Calculated properties

Calculations on (CH3)3CNH2 adsorbed on Ru(0001) precovered with 1.3 PhEt per nm² (1.59 nm² cell, PhEt: ethylbenzene) with rev-vdW-DF2 yield a d<sub>min</sub>(N–Ru), adsorbate N to surface Ru of 2.25 Å, a longest C-C bond length in the adsorbate of 1.54 Å and a d_C–N of the adsorbed species of 1.50 Å.

Calculations on H at the Ru(0001)/O-terminated α-quartz SiO<sub>2</sub>(0001) coincidence interface (area per solute 0.82 nm², supercell with 13:4 surface cells, rotation angle 13.9°, in-plane strains in SiO<sub>2</sub> of -0.9% and -0.9%) with RPBE (remark: not checked against measurements; an idealized interface, with no sites tried inside the SiO2; includes a shift of the silica, which depends on the coverage) yield an impurity segregation energy at the preferred site with respect to an interstitial position in bulk Ru (negative = exothermic) of -1.21 eV.

Calculations on a Pd interstitial defect in calcium difluoride (CaF<sub>2</sub>) in Fm-3m, No. 225 (μ<sub>i</sub> = μ<sub>i</sub>(pure element) for every species) with HSE06 (remark: a lower state may be missing; a hybrid suits this metal reservoir poorly; not checked against measurements) yield a formation energy with the Fermi level at midgap of 4.10 eV, a most stable charge state with the Fermi level at midgap of 1 e, a formation energy E<sub>f</sub> of the defect with charge +3 for a Fermi level at the top of the valence band of -4.54 eV, a formation energy E<sub>f</sub> of the defect with charge +2 for a Fermi level at the top of the valence band of -3.75 eV, a formation energy E<sub>f</sub> of the defect with charge +1 for a Fermi level at the top of the valence band of -0.62 eV and a formation energy E<sub>f</sub> of the defect with charge 0 for a Fermi level at the top of the valence band of 4.62 eV.

Calculations on Ru substituting for Ti at the I2 intrinsic stacking fault on (0001) in titanium (Ti) in P6<sub>3</sub>/mmc, No. 194 with r2SCAN yield a d<sub>min</sub>(Ru–X) at the site nearest the fault plane, X = any neighboring atom of 2.586 Å, a nearest-neighbor distance of Ru far from the fault of 2.529 Å and a ΔV<sub>rel</sub> at a site remote from the fault plane of -4.5 Å3.

With LAK on r²SCAN geometries, we obtain for an O atom (bonded to 4 In; 2.81 Å from the defect) at interstitial H (charge -1; as H on metal; nearest metals In at 1.8 Å, In at 2.3 Å, In at 2.4 Å, In at 3.6 Å and In at 3.7 Å) in amorphous indium zinc oxide with an atomic In:Zn ratio of 5:1 (remark: such values missed their lab check; a learned potential made the glass; usually not the lowest form at this charge; includes a lasting rearrangement of the glass) a ¹⁷O C_Q of 1.66 MHz.

Calculations on an Al atom (bonded to 1 O at 1.79 Å, 1 C at 1.99 Å and 2 Al at 2.57 to 2.59 Å; 1.2 Å from the defect's centre; 1.2 Å into the amorphous Al2O3 from the interface at the C face (000-1) of 4H-SiC) at an O vacancy (charge -1; spin moment 1 μB; 1.8 Å into the amorphous Al2O3 from the interface at the C face (000-1) of 4H-SiC) in a stack of Al<sub>2</sub>O<sub>3</sub> on (0001) 4H-SiC with HSE06 ΔSCF (remark: atoms' shifts narrowly missed their lab check; one small model of the interface; the mean of any spin-split line; the frozen core made Al's shifts 12% off in test molecules) yield an Al 2p binding energy shift with respect to the same atom without the defect of -1.90 eV.

Calculations on AlEt3 adsorbed on fluorinated bixbyite In2O3(111), with 3.4 bridging F per nm² (coverage 0.56 per nm², reacted: its Al on 1 F and 1 O, rearranged, and in the adsorbate 1 Al-C bond opened and 1 C-C bond formed, and in the surface 1 In-F bond opened) with r²SCAN+rVV10 (remark: not checked against measurements; electrons probably enter the slab's conduction band, so it's sensitive to the cell and method; counts from the monomer, though the vapour can be largely dimers; other products may be lower) yield an E<sub>ads</sub> for reactive adsorption from the gas phase (negative if exothermic) of -3.55 eV.

Calculations on a Ti-for-Y substitution in cubic yttrium sesquioxide in Ia-3, No. 206 (Y site, CN = 6 (O), d<sub>avg</sub> = 2.28 Å, M = 0 μB (q = +1), 1 μB (q = 0)) with HSE06 + one-dimensional multiphonon theory (remark: other routes probably dominate; such values missed their lab check badly, and real capture can be far faster) yield a direct non-radiative multiphonon capture cross-section for electrons at room temperature, defect initially in charge state +1 of 1.1e-15 cm², a direct non-radiative multiphonon capture cross-section for electrons at 150 K, defect initially in charge state +1 of 1.6e-15 cm², a direct non-radiative multiphonon capture cross-section for electrons at 450 K, defect initially in charge state +1 of 1.1e-15 cm², an electron trapping coefficient at room temperature via direct multiphonon emission, trap charge state +1 prior to capture of 1.9e-08 cm³/s and an E<sub>a</sub> of the electron capture cross section around 300 K, defect initially in charge state +1 of 0.00 eV.

Calculations on H<sub>2</sub>O* dissociation to OH* and H* on the PhEt-covered Mo(110) surface (1.7 PhEt/nm²) (1.75 nm² cell, PhEt: ethylbenzene) with r²SCAN+rVV10//rev-vdW-DF2 (remark: not checked against measurements; the search may have missed a lower arrangement of the layer) yield a reaction energy relative to isolated adsorbed species, without coadsorbate interactions of -1.52 eV.

With r²SCAN+rVV10 on rescaled r²SCAN geometries, we obtain for a S interstitial defect in platinum dialuminide (PtAl<sub>2</sub>) in Fm-3m, No. 225 (S on the Pt site with the host atom pushed off it, p(S<sub>2</sub>) = 1 bar, assuming no compound formation) (remark: not checked against measurements; the lowest interstitial has a host atom off its site, which may take a high barrier to reach; in the undisturbed crystal it would dissolve less, bind to vacancies much more strongly and perhaps move faster; beyond the dilute limit, so only a formal value) a base-10 logarithm of the solid solubility of sulfur at 100 °C in atoms per matrix atom of 9.3, a base-10 logarithm of the solid solubility of sulfur at 400 °C in atoms per matrix atom of 3.4 and a base-10 logarithm of the solid solubility of sulfur at 800 °C in atoms per matrix atom of 0.7.

Calculations on the reaction Si2Cl6* → SiCl2SiCl3* + Cl* on Si/Ti-terminated C54-TiSi2(131) (axes a < b < c) with rev-vdW-DF2 (remark: not checked against measurements) yield a reaction energy relative to isolated adsorbed species, without coadsorbate interactions of -2.63 eV.

With LAK on r²SCAN geometries, we obtain for an O atom (bonded to 2 In and 2 Ga at 1.92 to 2.39 Å) in amorphous indium gallium oxide with an atomic In:Ga ratio of 1:1 (quenched structure 8, no defects) (remark: such values missed their lab check; a learned potential made the glass) a ¹⁷O C_Q of 2.63 MHz.

Calculations on cleavage on the (211) plane of FeAl in Pm-3m (cut between atomic planes 1.16 Å apart, with Fe and Al outermost on both sides) with r²SCAN+rVV10 on r²SCAN geometries (remark: not checked against measurements) yield a rigid W<sub>sep</sub> (both faces together, unrelaxed) of 6.68 J/m² and a peak cohesive stress in unrelaxed cleavage, approximated by the stress at r2SCAN's peak-stress opening of 39.6 GPa.

Calculations on a C atom (bonded to 3 H and C; one of 2 alike) of intact adsorbed iPrOH on pristine Al(111) (surface coverage 0.91 nm⁻²) with RPBE ΔSCF on r²SCAN+rVV10 geometries (remark: not checked against measurements; the hole is probably overscreened in this small cell; a charge-transfer final state, so the main line may lie higher) yield a core-level C 1s binding-energy shift (relative to C bonded to 3 H and C in gaseous iPrOH, a mean over 2 such atoms, after adding the adsorbate-free surface's work function) of -0.49 eV.

With r2SCAN, we obtain for the recoil ejection of HfCl2 from the surface of reconstructed bare m-HfO<sub>2</sub> (001), with O swapped for 2 Cl at 5.7 nm⁻² (HfCl<sub>2</sub> pushed outward along the surface normal as a whole, 1 Hf-O and 2 Hf-Cl bonds to the substrate, Hf 1.98 Å under the highest atom, 1.06 nm² surface cell, 0 K) (remark: not checked against measurements) a neutral HfCl<sub>2</sub> removal energy at frozen geometry of 11.51 eV.

With HSE06, we obtain for a Cr-for-Si substitution in 3C-carborundum in F-43m, No. 216 (3C polytype, charge +1, spin 1/2, about D2d symmetry, nucleus: Si with 4 C at 1.88 to 1.90 Å, 3.1 Å from the atom with the most spin, mean of 8 alike) (remark: the isotropic part lacks core polarization) an eigenvalue of A(²⁹Si) closest to zero of -21.7 MHz, a ²⁹Si A-tensor principal component of second-largest magnitude of -22.1 MHz and a ²⁹Si HF tensor principal value A<sub>ii</sub> (largest in magnitude) of -27.1 MHz.

Calculations on an ordered monolayer of the phosphonic acid C8H19O3P (R-PO(OH)2 → RPO3H* + H*, R = octyl, H* on a surface anion) on pristine (100) face of MgO (coverage 4.55 molecules nm⁻², 2 per surface cell) with rev-vdW-DF2 (remark: this kind of calculation missed its lab check; such changes were mostly too negative; protons moved, so the layer isn't quite the equation's product; the molecules pull a cation off the surface, and may etch it) yield a Φ<sub>coated</sub> − Φ<sub>uncoated</sub> (step in E<sub>vac</sub> at zero band bending) of 0.07 eV.

Calculations on a Fe-for-Hf substitution in hafnon (hafnium(IV) silicate) (charge +1, spin 7/2, about C1 symmetry, nucleus: Hf with 8 O at 2.06 to 2.30 Å, 3.84 Å from the atom with the most spin) with DD-PBE0 on HSE06 geometries yield a Voronoi spin population of the atom of -0.011 electrons.

With r²SCAN+rVV10, we obtain for antipolar orthorhombic (Pbca) ZrO<sub>2</sub> co-doped with 6.25 cat.% Sc and 3.12 cat.% Mo (zero pressure, one Zr<sub>29</sub>Sc<sub>2</sub>MoO<sub>64</sub> SQS) an average Bader charge per Sc atom of 2.14 e, an average Bader charge per Zr atom of 2.69 e, an average Bader charge per Mo atom of 2.85 e and an average Bader charge per O atom of -1.33 e.

With r2SCAN, we obtain for Si on As's site next to interstitial H in cubic BAs in F-43m (charge 0, Cs symmetry, local vibrational mode: the 2nd highest of 9) a harmonic frequency of 1047 cm^-1, a vibrational wavenumber in the harmonic approximation using a cell with 64 sites and a single k point of 1068 cm^-1, a harmonic frequency with the defect's H replaced by D of 854 cm^-1, a harmonic vibrational frequency with silicon-30 substituted for the defect's silicon-28 atom of 1045 cm^-1 and a mode frequency in the harmonic approximation with boron-10 substituted for one boron-11 atom 1.22 Å from the defect's hydrogen of 1059 cm^-1.

With r2SCAN, we obtain for Na on Al's site at the threading edge (a-type) dislocation in AlN in P63mc (Burgers vector 1/3⟨11-20⟩, line along [0001], glide plane (1-100), core structure: 4 ring, one defect per 10.0 Å of line) (remark: not checked against measurements) a (0/-1) transition level above the bulk valence band maximum for the defect at the dislocation core of 0.90 eV, a (-1/-2) transition level above the bulk valence band maximum for the defect at the dislocation core of 1.66 eV, a bulk defect level (+1/0) above E<sub>v</sub> of 0.54 eV, a bulk defect level (0/-1) above E<sub>v</sub> of 0.85 eV and a bulk defect level (-1/-2) above E<sub>v</sub> of 1.41 eV.

Calculations on Pca2₁ ZrO<sub>2</sub> with 6.25% Ga on cation sites, compensated by vacancies on 1.56% of O sites (biaxially strained (-1%) (111) film, single Zr<sub>30</sub>Ga<sub>2</sub>O<sub>63</sub> SQS, coherent polarization reversal, O-crossing path through Pbcm (cation planes traversed)) with r2SCAN (remark: not checked against measurements; the polar phase is strongly distorted) yield a ferroelectric switching barrier of 131.1 meV per formula unit, an energy difference between the reversed and initial states at fixed dopant positions of 9.2 meV per formula unit and a P<sub>sp</sub> (half the switching charge along c) of 76.2 μC cm⁻².

With rev-vdW-DF2 on r²SCAN+rVV10 geometries, we obtain for the reaction La-O + NH3 → La-NH2 + H-O of one molecule with one La-O bond in a-La<sub>2</sub>O<sub>3</sub> (one 2.55 Å bond, chosen for its low-lying saddle point, between the attacked La (bonded to 6 O) and the leaving O (bonded to 4 La, at 89°, 94° and 122° to the bond)) (remark: not checked against measurements; a learned potential made the glass; other bonds change too; the search is unsure in glasses with a metal) an energy of the molecular precursor state relative to the gas-phase molecule plus the empty glass of -0.02 eV.

Calculations on an O atom (bonded to 1 In and 2 Ga at 1.83 to 2.11 Å) in amorphous In-Ga-Zn oxide (In:Ga:Zn = 2:3:1) (defect-free, quenched sample 6) with LAK on r²SCAN geometries (remark: such values missed their lab check; a learned potential made the glass) yield a ¹⁷O C_Q of 4.69 MHz.

With HSE06 (partly with r²SCAN force constants) + T-matrix and Boltzmann transport, we obtain for Sr on Si's site in diamond cubic Si in Fd-3m (charge +1, 1 unpaired electron, Sr relaxed off the site, no free-carrier scattering, 1e20 defects/cm³, 300 K, relaxation-time approximation) (remark: the same calculation in r2SCAN missed its lab check on dopants that give free carriers; leaves out scattering by the defect's spin or reorientation; rough, as its spin state depends on the k-points; rough, as an atom is too loosely held to be harmonic) an upper cutoff frequency for 50% of the cumulative phonon thermal conductivity of 1.7 THz and a phonon mean free path (MFP) at which cumulative κ reaches 50% of the total of 170 nm.

With G0W0@ωB97X-D3(BJ)//ωB97X-D3(BJ), we obtain for gaseous CuCp(N2) (name: (cyclopentadienyl)(dinitrogen)copper) (remark: not checked against measurements) an E<sub>B</sub> of occupied level 1 (numbered from the HOMO, degenerate levels grouped) of 7.7 eV, an E<sub>B</sub> of occupied level 2 (numbered from the HOMO, degenerate levels grouped) of 9.8 eV, an E<sub>B</sub> of occupied level 3 (numbered from the HOMO, degenerate levels grouped) of 10.1 eV, an E<sub>B</sub> of occupied level 4 (numbered from the HOMO, degenerate levels grouped) of 10.5 eV, an E<sub>B</sub> of occupied level 5 (numbered from the HOMO, degenerate levels grouped) of 12.7 eV and an E<sub>B</sub> of occupied level 6 (numbered from the HOMO, degenerate levels grouped) of 13.0 eV.

Calculations on an isolated 1.17 nm thick (10-10) slab of Pd<sub>2</sub>Al<sub>3</sub> in P-3m1, No. 164 (10 atomic layers, symmetric Al termination) with RPBE on rescaled r²SCAN geometries (remark: not checked against measurements) yield a formation energy per atom relative to the bulk compound at 0 K (chemical potential of excess atoms taken from aluminum metal) of 0.212 eV atom⁻¹ and an E<sub>excess</sub>/A<sub>nominal</sub> at 0 K (surplus atoms vs. metallic Al) of 1.21 J/m².

Calculations on an individual W adatom at the Ag(111) B-step with triangular microfacets with r²SCAN+rVV10 (remark: the adatom is metastable, as it's lower once it enters or rearranges the surface) yield a shortest distance to an Ag atom at the bottom of the step of 2.76 Å, a Bader charge at the foot of the step of 0.33 e and a magnitude of the Hirshfeld spin moment at the step's foot of 3.85 μ_B.

Calculations on gaseous Ni(CO)3(CNMe) (name: tricarbonyl(methyl isocyanide)nickel) with B2GP-PLYP-D3(BJ)//ωB97X-D3(BJ) (remark: not checked against measurements; the double hybrid and the other functionals disagree; spin-contaminated) yield an electron affinity (adiabatic, anion in loosely held pieces) of -0.55 eV.

With ωB97M-V/SMD//B3LYP-D4, we obtain for the fourth intermediate in the aqueous cleavage of the Si-N bond of Si(NH2)F2-NHSiH3 (a cluster model of silicon nitride) by HO2⁻ (keeping its O-O bond) (3 further explicit waters, etchant at 1 mol/L, associative path; at this point: adduct) a Wiberg bond index of the Si–N bond to the leaving group of 0.42, an intrinsic atomic orbital partial charge on the central silicon atom of 1.86 e and an intrinsic atomic orbital (IAO) charge of the departing nitrogen of -0.93 e.

With r2SCAN, we obtain for a Cr-for-Ti substitution in anatase (titanium(IV) oxide) (N↑ − N↓ equivalent to 2 μB at q = +2 and 1 μB at q = +1) (remark: the same atoms are lower as another defect; the spin is unsure; such values missed their lab check) an effective harmonic phonon energy of the q = +2 potential energy curve in the +2/+1 configuration coordinate diagram of 35 meV, a ΔE<sub>rel</sub> at q = +1, initial geometry q = +2 of 1.05 eV, a Huang-Rhys parameter for charge state +1, from the relaxed geometry of charge state +2 of 20, an effective harmonic phonon energy of the q = +1 potential energy curve in the +2/+1 configuration coordinate diagram of 45 meV and an emission linewidth at 0 K for electron capture by the +2 charge state of 0.58 eV.

Calculations on [Ce(C<sub>4</sub>H<sub>4</sub>O<sub>6</sub>)(OH)(H<sub>2</sub>O)<sub>6</sub>]⁰(aq) (square antiprismatic, doublet, ligand bound by 1 carboxyl O, protonated at alcohol O ×2; ligand, in any protonation state: L-tartrate) with ωB97M-V/SMD//B3LYP-D4 with 12 explicit outer waters yield a total IAO charge on the outer water molecules of -0.03 e.